Calculated properties

* TlAl3As4 (space group Pmn2_1): HSE computed smallest direct gap 1.60 eV
* ScAlO3 (scandium aluminate) (space group P-6m2): HSE computed smallest direct gap 5.84 eV